First-principles data

r2SCAN gives SrMnNiGe2 (space group C2, no. 5) a magnetic moment per atom of 0.78 Bohr magnetons per atom.